We ran r2SCAN+rVV10 on a perovskite (BaTiO$_{3}$)_8 cell with 1 O missing and Ca occupying 1 of the Ti positions (relaxed to zero stress, lowest-energy configuration sampled, SG P1) (remark: not checked against measurements; functionals give different space groups) and found that its share of O in the conduction band edge is 0.09.